The Ti-H pair (Ti on Al's site and interstitial H) in Al (space group Fm-3m) (108-site supercell, pair separation 1.80 Å, 3 common host neighbors, H coordinated by 3 Al) was studied in PBEsol on rescaled r2SCAN geometries (remark: not checked against measurements; takes r2SCAN's k-mesh correction, which is too large for this functional), where its binding energy (positive for attraction) equals 0.241 eV.
substitutional P on one Se site with an adjacent Se vacancy on the opposite side of free-standing monolayer 2H-WSe<sub>2</sub> was studied in r2SCAN+rVV10, where its equilibrium charge state at midgap equals -1 e.